Calculated properties

DFT-PBEsol run on Ca₆S₅Se [C2/m, no. 12] finished: lowest optical phonon at the zone centre (negative if imaginary) = 126.2 cm⁻¹, mean electronic relative permittivity = 5.317, long-wavelength refractive index (mean over directions) = 2.306
optB86b-vdW run on CrPbF₆ [R3̄, no. 148], with the lattice vectors of PbMoF₆ finished: net moment = 0.25 μB/atom
DSH run on double perovskite YBa₂SbO₆ [Fm3̄m, no. 225] finished: calculated band gap = 7.07 eV
DFT (LDA) run on monoclinic silicon arsenide, pressurized to 1.5 GPa finished: volume = 20.5 Å³/atom
DFT-PBEsol run on Mo2Co3Cu [P-6m2] (remark: doubtful) finished: elastic constant C33 = 403.6 GPa, elastic constant C44 = 89.06 GPa, largest spin moment on one atom = 0.592 μB, Poisson's ratio (Hill average) = 0.349, longitudinal speed of sound in a polycrystal = 5.820 km/s, transverse speed of sound in a polycrystal = 2.800 km/s
rVV10 run on Bi₂Au₂O₂SSe [P4mm, no. 99] finished: lowest optical phonon at the zone centre (negative if imaginary) = -113.9 cm⁻¹
r²SCAN+D4 run on ordered Cd₀.₇₅Zn₀.₂₅S₀.₇₅Te₀.₂₅ [P3m1, no. 156], +3% biaxial strain parallel to (0001), zero out-of-plane strain finished: calculated band gap = 0.24 eV
r²SCAN+D3(BJ) run on ZrNb2MoS8 [P3m1] finished: lowest optical phonon at the zone centre (negative if imaginary) = 17.55 cm⁻¹
MS0 run on Ag₃LiCs₂F₆ [C2, no. 5] (remark: doubtful: it includes the strain energy of another functional's geometry) finished: energy of formation = -1.84 eV/atom
DFT (LDA) run on ZnSrAsH [P3m1, no. 156] finished: hole mass (harmonic mean over directions) = 0.316 m_e
RPA@r²SCAN run on B₄AsP₃ [Cm, no. 8] finished: energy of mixing from BP and BAs in the P63mc structure = 15.04 meV/atom
r²SCANh run on RbNbO3 [R3m], on the lattice of KNbO3 finished: calculated band gap = 3.28 eV
rVV10 run on lead(II) oxide [Pnma, no. 62], pressurized to 1 GPa finished: lowest optical phonon at the zone centre (negative if imaginary) = 16.94 cm⁻¹
DFT-PBEsol run on ordered Hf₀.₇₅Zr₀.₂₅ [Cmmm, no. 65] finished: volume = 21.7 Å³/atom
PET-OMat-S (machine-learned potential) run on WMoTa₂C₃ [R3m, no. 160] (remark: without LO-TO splitting) finished: top optical phonon = 656 cm-1
DFT-PBEsol run on VGeO₄ [I4̄, no. 82] finished: transverse speed of sound in a polycrystal = 1.930 km/s, elastic Debye temperature = 241.8 K